First-principles data

Within HSE06, Au substituting for Si (Au(Si)) in 3C-CSi (F-43m) (3C polytype, charge 0, spin 3/2, about Td symmetry, nucleus: Si with 4 C at 1.89 Å, 5.34 Å from the atom with the most spin, mean of 12 alike) (remark: the isotropic part lacks core polarization) is found to have a smallest-magnitude principal value of the ²⁹Si hyperfine tensor of 0.39 MHz, a ²⁹Si hyperfine parameter A2 (principal values ordered by magnitude) of 0.51 MHz and a largest-magnitude principal component of A(²⁹Si) of 0.55 MHz. Within HSE06, a Ni–Se defect pair (Ni(i)–Se(Si)) in diamond cubic Si (Fd-3m) (charge +1, spin 1/2, about Cs symmetry, nucleus: Si with 3 Si at 2.33 to 2.35 Å and 1 Se at 2.46 Å, 4.14 Å from the atom with the most spin) (remark: probably depends on the cell's size; the isotropic part lacks core polarization) is found to have a smallest-magnitude principal value of the ²⁹Si hyperfine tensor of -6.96 MHz, a ²⁹Si hyperfine parameter A2 (principal values ordered by magnitude) of -7.36 MHz and a largest-magnitude principal component of A(²⁹Si) of -40.3 MHz.